DFT results

crystal, symmetry, case, theory, remark, result
Rb3Tl2I5, C2/m, "interstitial thallium, defect formation energy minimized over growth conditions", r2SCAN+rVV10 with HSE06 band edges, -, formation energy in the +1 charge state with the Fermi level at the valence band maximum -0.92 eV; formation energy in the 0 charge state with the Fermi level at the valence band maximum 1.60 eV; formation energy in the -1 charge state with the Fermi level at the valence band maximum 4.77 eV
Ba2ScSbO6, Fm-3m, "silicon at the antimony position, defect formation energy minimized over growth conditions", r2SCAN with HSE06 band edges, further charges may be stable, formation energy in the 0 charge state with the Fermi level at the valence band maximum 2.96 eV; formation energy in the -1 charge state with the Fermi level at the valence band maximum 4.29 eV
Ca4Al2Si2O11, C2, "O vacancy, site 4c at 0.22 0.23 0.99, in the growth that favours it most", r2SCAN with HSE06 band edges, further charges may be stable, formation energy in the +2 charge state with the Fermi level at the valence band maximum -5.63 eV; formation energy in the +1 charge state with the Fermi level at the valence band maximum -1.97 eV; formation energy in the 0 charge state with the Fermi level at the valence band maximum 2.29 eV
BiRhS, P2_13, "fluorine at the sulfur position, defect formation energy minimized over growth conditions", r2SCAN with HSE06 band edges, further charges may be stable, formation energy in the +1 charge state with the Fermi level at the valence band maximum 0.79 eV; formation energy in the 0 charge state with the Fermi level at the valence band maximum 1.72 eV